Simulation summary

| crystal | space group | case | method | remark | substitution energy [eV] |
|---|---|---|---|---|---|
| Bi3SbS3Te3 | Cm | P_{S} (next to 3 Bi), site fraction 1/9 | rVV10 | - | 1.7 |
| SrCuO2 | Cmcm | Ca_{Sr}, site fraction 1/8 | DFT (PBEsol) | - | -0.1 |
| YSi3 | I4/mmm | W_{Y} (17-fold site), site fraction 1/8 | DFT (PBEsol) | - | 3.8 |
| ScTiNi4Al2 | P4/mmm | Si_{Al} (14-fold site), site fraction 1/8 | HSE06 hybrid DFT | - | -0.1 |
| Nb3WMo4 | P4/mmm | Bi substituting for W, 1 in 4 | optB88-vdW | doubtful: it includes the strain energy of another functional's geometry | 3.5 |
| CdSnGePAs | P1 | Te_{As}, site fraction 1/7 | optPBE-vdW | doubtful: it includes the strain energy of another functional's geometry | 0.1 |
| Rh3Co | P63/mmc | Pt_{Rh}, site fraction 1/18 | PET-OMat-S (machine-learned potential) | - | -0.2 |
| M'-YTaO4 | P2/c | Cu substituting for Ta, 1 in 4 | HSE06 hybrid DFT | - | 14.0 |
| Sr7In3O2 | P2/m | Ge_{In} (next to 2 In and 10 Sr), site fraction 1/6 | r2SCAN meta-GGA | - | 0.1 |
| In4GaAlSb6 | Pmm2 | Mg_{In} (site 2 of 4), site fraction 1/8 | DFT (PBEsol) | doubtful | -0.6 |
| ZnAl2O4 spinel | Fd-3m | Nb substituting for Zn, 1 in 8 | HSE06 hybrid DFT | doubtful: it includes the strain energy of another functional's geometry | 3.7 |
| Ga6N3P2As | C222 | Se substituting for P, 1 in 4 | r2SCAN meta-GGA | - | 0.8 |